trigonal Ti2AlN3 (space group P-3m1)
functional: r²SCAN
ΔH_f: -1.73 eV/atom

hexagonal Ag2NO3F (space group P-6m2)
functional: HSE06
theoretical E_g: 0.42 eV

orthorhombic Pd3Mn2V (space group Amm2)
functional: r²SCAN
remark: the magnetic order is undecided
largest local moment: 3.98 μ_B
magnetic polarization J: 0.00 T
unsigned degree of spin polarisation at E_F: 0.00 %

monoclinic PtPdCo2Ge2 (space group P2_1/m)
functional: r²SCAN
net spin moment: 0.27 Bohr magnetons per atom

monoclinic WNbInN4 (space group Cm)
functional: r²SCAN
volume: 12.5 Å³ per atom

rhombohedral AuZn2TlO4 (space group R-3m)
functional: r²SCAN
D_calc: 8.96 g/cm³
cohesive energy: 3.54 eV/atom

tetragonal PdNi2F6 (space group P4_2/mnm)
functional: r²SCAN+U
B_0: 115 GPa

trigonal Pt2Co3O7 (space group P-3c1)
functional: r²SCAN
D_calc: 9.59 g/cm³
ΔE vs. competing phases: 139 meV atom⁻¹
cohesive energy: 4.71 eV/atom
total DOS at the Fermi energy: 0.56 per eV per atom

NaCu3Mg2Ru2O12 (space group Pn-3)
functional: r²SCAN+U
ΔH_f: -1.44 eV/atom

trigonal NiCo (space group P-3m1), double counting: fixed, bands: pbesol, kelvin: 600
functional: PBEsol+DMFT at 600 K with a fixed double counting
magnetic-ion contribution to the states at the poorer edge of the DMFT gap (0 if there is no gap or a wide band sets it): 0.00 %

monoclinic RuCrTe3 (space group P2/m)
functional: r²SCAN+rVV10
ΔH_f: -0.34 eV/atom

orthorhombic Pd3Co2Fe (space group Cmmm), double counting: fixed, bands: pbesol, kelvin: 600
functional: PBEsol+DMFT at 600 K with a fixed double counting, paramagnetic
paramagnetic DMFT band gap: 0.0 eV
largest screened local moment along one axis from paramagnetic DMFT: 2.88 μ_B
highest DMFT-calculated instantaneous local moment along the quantization axis: 3.01 μ_B

Cu3MoO6 (space group P21/c)
functional: r²SCAN
net spin moment: 0.10 Bohr magnetons per atom

cubic Ti2MgSe4 (space group Fd-3m), double counting: fixed, bands: pbesol, kelvin: 600
functional: PBEsol+DMFT at 600 K with a fixed double counting, paramagnetic
paramagnetic DMFT band gap: 0.0 eV
DMFT mass enhancement 1/Z: 2.42
electronic specific heat coefficient γ per formula unit from dynamical mean-field theory: 71.1 mJ/(mol K²)
largest screened local moment along one axis from paramagnetic DMFT: 0.83 μ_B
highest DMFT-calculated instantaneous local moment along the quantization axis: 1.57 μ_B

hexagonal Cr6Ti3Zr3Ge5Si (space group P-62m), double counting: fixed, bands: pbesol, kelvin: 600
functional: PBEsol+DMFT at 600 K with a fixed double counting, paramagnetic
paramagnetic DMFT band gap: 0.0 eV
DMFT mass enhancement 1/Z: 2.96
electronic specific heat coefficient γ per formula unit from dynamical mean-field theory: 260.4 mJ/(mol K²)
long-time local moment from DMFT: 1.78 μ_B
DMFT instantaneous local magnetic moment: 2.66 μ_B

Ni3S4 (space group Fd-3m), double counting: fixed, kelvin: 600
functional: PBEsol+DMFT at 600 K with a fixed double counting, paramagnetic
paramagnetic DMFT band gap: 0.0 eV
DMFT mass enhancement 1/Z: 1.30
electronic specific heat coefficient γ per formula unit from dynamical mean-field theory: 14.5 mJ/(mol K²)
largest screened local moment along one axis from paramagnetic DMFT: 0.10 μ_B
highest DMFT-calculated instantaneous local moment along the quantization axis: 1.13 μ_B